Task: estimate the DFT (PBEsol) result for ScTeSe (Cm, #8).
Answer: density of states within about 0.2 eV of the Fermi energy 0.353 states/eV per atom, isotropic shear modulus μ (Hill approximation) 30.57 GPa, Hill-averaged Young's modulus 78.85 GPa, Poisson's ratio ν$_H$ in the Hill approximation 0.290, polycrystalline longitudinal sound velocity 4.152 km/s and transverse elastic wave velocity in the polycrystal 2.259 km/s

Q: What does r²SCAN+SOC give for KNa$_2$SbSeS$_3$ (Cm, #8)?
A: The cell volume per atom is 26.9 Å^3/atom.